Computed values

La2Y2O4I3Br (I4mm), on the lattice of La2Bi2O4I3Br | optB88-vdW | calculated bandgap energy: 3.3 eV
Li₂TeCl₆ (P-31m), P-31m-ordered, unlike-pair fraction 33% | PET-OMat-S+D3(BJ) (machine-learned potential) | ω_max(Γ) of the simulation cell: 266.6 cm^-1 | ΔE relative to the P-31m ordered structure (67% unlike pairs): 365.1 meV/atom
Li₈Ga (I4/mmm) | DFT-r2SCAN (remark: without LO-TO splitting) | ω_max(Γ): 345 cm^-1
Ag₃AsSe₄ (P-43m) | HSE03 (remark: doubtful) | density of states within about 0.2 eV of the Fermi energy: 0.267 states/eV per atom
ZnScAlSe2Te2 (C2) | DFT-r2SCAN | calculated minimum direct band gap: 1.412 eV
AuInTeSe (P4mm) | PBEsol+D3 (remark: doubtful: it includes the strain energy of another functional's geometry) | formation energy from the elements: -0.2 eV atom⁻¹
Sr2HgGe (Fm-3m) | DFT-r2SCAN | strong-absorption onset (α = 10 μm⁻¹): 0.458 eV | refractive index at a wavelength of 589 nm: 1.778
MgPd₆Al (P4/mmm) | DFT-PBEsol | density of states within about 0.2 eV of the Fermi energy: 0.949 states/eV per atom | shear modulus (VRH average): 49.95 GPa | Young's modulus E in the Hill approximation: 136.4 GPa | elastic stiffness c11: 197.3 GPa | elastic stiffness c12: 151.3 GPa | elastic stiffness c13: 153.3 GPa